compound	case	functional	remark	¹⁷O QCC (C_Q) [MHz]
amorphous InGaZnO₄ generated with a cooling rate of 270 K/ps	O atom (bonded to 1 In, 1 Ga and 1 Zn; 3.53 Å from the defect) at interstitial H (charge -1; as a hydroxyl; nearest metals Zn at 2.4 Å, Zn at 2.4 Å, In at 2.5 Å, Ga at 2.6 Å and In at 2.6 Å)	LAK on r2SCAN geometries	such values missed their lab check; a learned potential made the glass; metals trap two of the electrons, and in HSE06 such forms are almost never as stable as charge +1; the sign means little, as η is near 1	5.15